1. α-CsSb, temperature: 600, carriers: holes, doping: 19: r²SCAN's bands with HSE06's correction to the gap (with spin-orbit coupling) theoretical band gap including spin-orbit coupling 1.07 eV; vs experiment: CsSb (P212121): band gap 0.8 eV
2. orthorhombic Mg$_4$TiN$_4$ (space group Cmcm, orthorhombic), temperature: 900, carriers: holes, doping: 19: r²SCAN's bands with HSE06's correction to the gap (with spin-orbit coupling) theoretical band gap including spin-orbit coupling 3.11 eV
3. monoclinic ordered K$_{0.8}$Li$_{0.2}$NbO$_3$ (space group Pm, monoclinic): r²SCANh theoretical band gap including spin-orbit coupling 3.24 eV, mass per unit volume 4.49 g/cm^3, signed distance to the hull of all other phases (positive above) 19 meV/atom
4. Ba3Ir(CN)3 (space group P63/m), temperature: 600, carriers: holes, doping: 19: r²SCAN's bands with HSE06's correction to the gap (with spin-orbit coupling) theoretical band gap including spin-orbit coupling 1.14 eV
5. monoclinic ordered Hf$_{0.75}$Ti$_{0.25}$SnO$_3$ (space group Pm, monoclinic): DFT-HSE06 theoretical band gap including spin-orbit coupling 3.47 eV, mass per unit volume 7.44 g/cm^3, signed distance to the hull of all other phases (positive above) 146 meV/atom
6. hexagonal K$_2$NaAs (space group P6$_3$/mmc, hexagonal), gap: G0W0, wavelength: 589, thickness: 500: G₀W₀@r²SCAN (with r²SCAN's spin-orbit coupling added) theoretical band gap including spin-orbit coupling 1.02 eV, theoretical lowest direct gap minus fundamental gap (SOC included) 0.00 eV
7. CdZn7O8 (space group P3m1): DFT-HSE06 theoretical band gap including spin-orbit coupling 2.21 eV, mass per unit volume 5.83 g/cm^3, signed distance to the hull of all other phases (positive above) 16 meV/atom
8. chalcopyrite CuAlTe$_2$, temperature: 600, carriers: electrons, doping: 19: r²SCAN's bands with HSE06+D3's correction to the gap (with spin-orbit coupling) theoretical band gap including spin-orbit coupling 2.12 eV; vs experiment: CuAlTe2 (I-42d): band gap 2.06 eV
9. tetragonal ordered Ca$_7$Hg$_{0.5}$Zn$_{0.5}$O$_8$ (space group P4/mmm, tetragonal): DFT-HSE06 theoretical band gap including spin-orbit coupling 2.72 eV, mass per unit volume 4.14 g/cm^3, signed distance to the hull of all other phases (positive above) 46 meV/atom
10. tetragonal Cd$_3$CoFe$_8$O$_{16}$ (space group P$\bar{4}$m2, tetragonal): r²SCAN+U theoretical band gap including spin-orbit coupling 1.37 eV
11. tetragonal ordered ZnTe$_{0.875}$Se$_{0.125}$ (space group P$\bar{4}$2m, tetragonal): DFT-HSE06 theoretical band gap including spin-orbit coupling 1.92 eV
12. orthorhombic Bi$_{24}$Sb$_2$O$_{41}$ (space group P222, orthorhombic): DFT-HSE06 theoretical band gap including spin-orbit coupling 2.37 eV